Al$_{3}$P$_{2}$Sb (No. 115) | r²SCAN | calculated maximum bandgap in the neighbourhood of the Fermi energy 0.926 eV | calculated energy separation between the highest filled and lowest empty states 0.926 eV
KHg2AlS4 (I222), (001) surface, 12.7 Å film | r²SCAN+D3(BJ)-ATM | surface formation energy 0.28 J/m2
Fr3KBrCl3 (Amm2) | PET-MAD-S 1.6+D3(BJ) (machine-learned potential) | aggregate shear-wave velocity V$_{S}$ 0.933 km s⁻¹ | θ$_{D}$ from elastic constants 90.03 K
Y$_{2}$SSeH$_{2}$ (No. 164), Vac$_\text{Se}^{0}$, supercell of 24 atoms | HLE16 | calculated maximum bandgap in the neighbourhood of the Fermi energy 1.508 eV | calculated energy separation between the highest filled and lowest empty states 0.545 eV
Ga$_{2}$In$_{3}$Mg$_{4}$, (110) film, ~8 Å thick, indexed on the ordered crystal's axes, outermost In replaced by Cd | MS1 | density of states within about 0.2 eV of the Fermi energy 0.367 states/eV per atom
KNaZnO2 (C2/c), (001) surface, 8.9 Å film | r²SCAN | calculated minimum direct band gap 2.151 eV
Ru$_{2}$LaP$_{2}$(101) (No. 139), film thickness 11.3 Å | LDA (remark: doubtful: it includes the strain energy of another functional's geometry) | surface formation energy 1.87 J/m2
Cs$_{2}$AsP$_{2}$ (No. 12) | PBEsol+D3(BJ) | formation energy -0.54 eV per atom
KHS (Cmcm), Sb substituting for S, 1 in 8 | HSE | calculated maximum bandgap in the neighbourhood of the Fermi energy 1.712 eV | calculated energy separation between the highest filled and lowest empty states 1.120 eV | total spin magnetic moment of the cell 1 μB | largest local magnetic moment (spin contribution) 0.521 μB
Ca6Sn2O (P-3m1) | r²SCAN | cell volume per atom 26.4 A^3/atom
HfAsP (No. 129), vanadium substitutional on Hf, 1/8 substitution | optB88-vdW (remark: doubtful: it includes the strain energy of another functional's geometry) | ΔE$_{sub}$ 2.00 eV
IrSc$_{6}$Sb$_{2}$ (No. 189) | rMS-RPBEl | density of states within about 0.2 eV of the Fermi energy 1.144 states/eV per atom